Calculated properties

Task: estimate the r²SCAN result for Ar bound to the N vacancy in TaN (tantalum mononitride) (P-6m2, no. 187) (Ar next to 6 Ta and 8 N) (remark: not checked against measurements; the small cell strains the interstitial, raising its energy; a lower, broken-up form of the interstitial isn't counted).
Answer: binding energy of interstitial Ar to the vacancy (positive if they attract, without zero-point energy) 7.74 eV and binding energy of interstitial Ar to the vacancy (positive if they attract, with zero-point energy) 7.74 eV